## prereaction complex for the ligand exchange RhF₆(g) + TiCl₄(g) → RhClF₅(g) + TiCl₃F(g), quartet state
ωB97X-D3(BJ) results
length of the Rh–F bond that is cleaved in the reaction: 2.01 Å
MBO of the Rh–F bond that breaks in the reaction: 0.40
length of the Ti–Cl bond that is cleaved in the reaction: 2.43 Å
MBO of the Ti–Cl bond that breaks in the reaction: 0.63
d(Rh–Cl) for the bond formed by the reaction: 3.93 Å
Mayer bond order of the Rh–Cl bond formed in the reaction: 0.00

## the reaction Ni(PF3)4(g) + 1/2 [AlCl3]2(g) + 3/2 H2(g) → NiAl(s) + 4 PF3(g) + 3 HCl(g)
RPBE//rev-vdW-DF2 results
remark: this method missed its lab check, putting depositions too far uphill
reaction free energy at 200 °C with each gas at 1 bar: 0.24 eV
reaction free energy at 300 °C with each gas at 1 bar: -0.39 eV

## equiatomic iron-cobalt (No. 221), under uniaxial tension along [111], all other stress components relaxed
r²SCAN results
remark: the same calculation in PBEsol missed its lab check; in PBEsol an instability sets in before the peak
ideal tensile strength (first maximum of the true stress): 31.7 GPa

## c-boron arsenide, Mg(B), in the q = -1 charge state
r2SCAN + T-matrix results
remark: not checked against measurements
ν_res, lowest resonant scattering frequency of phonons, sharp or broad, from phase shifts: 3.3 THz